Computed values

Crystal  Symmetry  Case  Functional  Remark  Result
silicon carbide (SiC)  P63mc, No. 186  basal Shockley partial with an angle of 90° between its Burgers vector and line direction, 4H polytype, Burgers vector 1/3⟨1-100⟩, line along ⟨11-20⟩, glide plane (0001), core structure: glide set, with the single-period reconstruction, dipole array with cores 19 Å apart  DFT (r2SCAN)  not checked against measurements  dislocation core energy per unit length (core radius rc = b), average of the C and Si cores 0.656 eV/Å; total energy per unit length of dislocation line, E_core + Eel + ESF, C/Si core average 1.469 eV/Å; prelogarithmic energy factor 0.374 eV/Å; excess volume per unit length, mean of the C and Si cores 0.4 Å³/Å
aluminum antimonide (AlSb)  F-43m, No. 216  undissociated screw dislocation, 1/2⟨110⟩ dislocation, line along ⟨110⟩, most stable core structure found, dipole array with a core–core distance of 21 Å  DFT (r2SCAN)  not checked against measurements; a split core, whose energy depends on the cell; the lowest core is split in two, so its energy depends on the cell  dislocation core energy with the core cutoff radius set to b 0.310 eV/Å; total dislocation energy per unit length, core plus elastic 0.623 eV/Å
GaP  F-43m  perfect screw dislocation, Burgers vector 1/2⟨110⟩, line along ⟨110⟩, core structure: glide set, reconstructed with a double period, dipole array with cores 19 Å apart  DFT (r2SCAN)  not checked against measurements  dislocation core energy with the core cutoff radius set to b 0.469 eV/Å; total dislocation energy per unit length, core plus elastic 0.905 eV/Å; prelogarithmic energy factor 0.403 eV/Å; dislocation formation volume per unit length 2.3 Å³/Å
hafnium (Hf)  P63/mmc, No. 194  {10-10}⟨11-20⟩ edge dislocation, b = (1/3)⟨11-20⟩, u = [0001], gliding on (1-100), periodic array of dipoles, d_core–core = 24 Å  DFT (PBEsol)  not checked against measurements; includes a splitting whose width the cell sets  dislocation core energy with the core cutoff radius set to b 0.279 eV/Å
indium arsenide (InAs)  F-43m, No. 216  undissociated 60° dislocation, Burgers vector 1/2⟨110⟩, line along ⟨110⟩, glide plane (111), core structure: glide set, with a 5/7 ring and a single period, dipole array with cores 21 Å apart  DFT (r2SCAN)  not checked against measurements; the cell has little or no gap, so it may not be converged  dislocation core energy per unit length (core radius rc = b), average of the As and In cores 0.237 eV/Å; dislocation line energy (core + elastic), average of the As and In cores 0.726 eV/Å
aluminum nitride (AlN)  P63mc, No. 186  a-type threading dislocation, Burgers vector b = 1/3⟨11-20⟩, ξ ∥ [0001], glide plane (1-100), most stable core structure found, periodic dipole array, core–core distance 16 Å  DFT (r2SCAN)  not checked against measurements; depends a little on where the elastic correction puts the line  dislocation core energy at core radius rc = b, average of two inequivalent cores 1.181 eV/Å
zinc telluride (ZnTe)  F-43m, No. 216  undissociated 60° dislocation, Burgers vector 1/2⟨110⟩, line along ⟨110⟩, glide plane (111), core structure: glide set, with a 5/7 ring and a single period, dipole array with cores 21 Å apart  DFT (r2SCAN)  not checked against measurements; the cell has little or no gap, so it may not be converged; depends a little on where the elastic correction puts the line  dislocation core energy per unit length (core radius rc = b), average of the Te and Zn cores 0.344 eV/Å
carbon (C)  Fd-3m, No. 227  30° Shockley partial dislocation, Burgers vector 1/6⟨112⟩, line along ⟨110⟩, glide plane (111), core structure: glide set, with its core atoms paired along the line, dipole array with cores 11 Å apart  DFT (r2SCAN)  not checked against measurements  dislocation core energy with the core cutoff radius set to b 0.468 eV/Å; E_core + Eel + ESF per unit length of dislocation 1.567 eV/Å; prelogarithmic energy factor 0.580 eV/Å; dislocation formation volume per unit length 1.1 Å³/Å
indium nitride (InN)  P63mc, No. 186  a-type threading dislocation, Burgers vector b = 1/3⟨11-20⟩, ξ ∥ [0001], glide plane (1-100), most stable core structure found, periodic dipole array, core–core distance 19 Å  DFT (r2SCAN)  not checked against measurements; a filled level lies in the conduction band, which a lone core would probably empty  dislocation core energy with the core cutoff radius set to b 0.704 eV/Å; total dislocation energy per unit length, core plus elastic 1.602 eV/Å
GaN  P63mc  perfect basal screw dislocation, Burgers vector 1/3⟨11-20⟩, line along ⟨11-20⟩, core structure: glide set, reconstructed with a double period, dipole array with cores 16 Å apart  DFT (r2SCAN)  not checked against measurements  dislocation core energy with the core cutoff radius set to b 1.026 eV/Å; total dislocation energy per unit length, core plus elastic 1.584 eV/Å; prelogarithmic energy factor 0.536 eV/Å; dislocation formation volume per unit length 1.5 Å³/Å
ZnSe  F-43m  90° Shockley partial, Burgers vector 1/6⟨112⟩, line along ⟨110⟩, glide plane (111), lowest core structure found, dipole array with cores 19 Å apart  DFT (r2SCAN)  not checked against measurements; a split core, whose energy depends on the cell  dislocation core energy per unit length (core radius rc = b), average of the Se and Zn cores 0.262 eV/Å; total energy per unit length of dislocation line, E_core + Eel + ESF, Se/Zn core average 0.506 eV/Å
zinc oxide (ZnO)  P63mc, No. 186  Frank–Shockley partial dislocation, 1/6⟨2-203⟩ partial dislocation, line along ⟨11-20⟩, fault in the (0001) plane, core configuration of lowest energy found, periodic dipoles with 13 Å between cores  DFT (r2SCAN)  not checked against measurements  dislocation core energy per unit length (core radius rc = b), average of the O and Zn cores 0.819 eV/Å; total energy per unit length of dislocation line, E_core + Eel + ESF, O/Zn core average 1.144 eV/Å; prelogarithmic energy factor 0.358 eV/Å; excess volume per unit length, mean of the O and Zn cores -0.2 Å³/Å
nickel (Ni)  Fm-3m, No. 225  1/2⟨110⟩ 60-degree dislocation, 1/2⟨110⟩(111) slip system, dislocation line along ⟨110⟩, dipole array with a core–core distance of 21 Å  RPBE  not checked against measurements; includes a splitting whose width the cell sets  dislocation core energy with the core cutoff radius set to b 0.140 eV/Å
boron nitride (BN)  F-43m, No. 216  30° Shockley partial dislocation, Burgers vector 1/6⟨112⟩, line along ⟨110⟩, glide plane (111), core structure: shuffle set, without the glide set's core column, dipole array with cores 12 Å apart  DFT (r2SCAN)  not checked against measurements  dislocation core energy per unit length (core radius rc = b), average of the B and N cores 1.584 eV/Å; total energy per unit length of dislocation line, E_core + Eel + ESF, B/N core average 2.429 eV/Å; prelogarithmic energy factor 0.439 eV/Å; excess volume per unit length, mean of the B and N cores 2.4 Å³/Å
boron phosphide (BP)  F-43m, No. 216  vacancy Frank partial, Burgers vector 1/3⟨111⟩, line along ⟨110⟩, fault plane (111), core structure: 5/7 ring, with every atom fourfold, dipole array with cores 13 Å apart  DFT (r2SCAN)  not checked against measurements; the cell has little or no gap, so it may not be converged  dislocation core energy per unit length (core radius rc = b), average of the B and P cores 1.750 eV/Å; total energy per unit length of dislocation line, E_core + Eel + ESF, B/P core average 2.281 eV/Å
platinum (Pt)  Fm-3m, No. 225  edge dislocation with Burgers vector 1/2⟨110⟩, 1/2⟨110⟩(111) slip system, dislocation line along ⟨112⟩, dipole array with a core–core distance of 25 Å  DFT (PBEsol)  not checked against measurements; includes a splitting whose width the cell sets  dislocation core energy with the core cutoff radius set to b 0.091 eV/Å